First-principles data

DFT (PBEsol) run on orthorhombic CaCsAt3 (space group No. 63) finished: bulk elastic modulus = 15 GPa
r2SCAN meta-GGA run on monoclinic BiAlCdTe (space group No. 8) finished: bulk elastic modulus = 42 GPa
DFT-LDA run on H4NI (space group P4/nmm) finished: bulk elastic modulus = 17 GPa; vs measured: H4NI (8-coordinate, Pm-3m): bulk modulus 18.8 GPa (8-coordinate polymorph)
r2SCAN meta-GGA run on monoclinic Hg3Mg2CaO6 (space group No. 12) finished: bulk elastic modulus = 95 GPa
PET-OMat-S (machine-learned potential) run on triclinic ZnCd4Se4S (space group No. 1) finished: bulk elastic modulus = 48 GPa
DFT (PBEsol) run on orthorhombic VZnO3 (space group No. 63) finished: bulk elastic modulus = 130 GPa
DFT (PBEsol) run on tetragonal Ti2ZrHfAs2 (space group No. 107) finished: bulk elastic modulus = 152 GPa
r2SCAN meta-GGA run on tetragonal Co2MoTi3 (space group No. 123) finished: bulk elastic modulus = 184 GPa